formula  space group  system  theory  remark  result
Pd4Sb3Te5  R3, No. 146  -  r2SCAN+rVV10  -  shear elastic modulus 33 GPa; modulus of elasticity 89 GPa
ScHf  P-6m2  (10-11) surface  r2SCAN  -  surface formation energy 1.57 J m⁻²
(201) BaCaSb3 surface  Pnna, No. 52  -  r2SCAN+rVV10  perhaps lowered by a distortion  surface formation energy 0.53 J m⁻²
Y2PdGe  P2_1/m, No. 11  -  r2SCAN  -  magnetic moment 0.00 μB per atom